## trigonal Te, substitutional fluorine
r²SCAN+rVV10 with HSE06 band edges results
unpaired-spin count for q = +1: 0.00
unpaired-spin count for q = 0: 1
unpaired-spin count for q = -1: 0.00

## NaLi2CuBr4 (I-42m), native lithium interstitial
r²SCAN+rVV10 with HSE06 band edges results
remark: further charges may be stable
unpaired-spin count for q = +1: 0.00
unpaired-spin count for q = 0: 1

## Ag2MgSnS4 (I-4), silver antisite on the magnesium site
r²SCAN with HSE06 band edges results
remark: further charges may be stable
unpaired-spin count for q = 0: 1
unpaired-spin count for q = -1: 0.00

## La2ScAlO6 (P21/c), europium at the lanthanum position
r²SCAN with HSE06 band edges results
unpaired-spin count for q = 0: 6
unpaired-spin count for q = -1: 7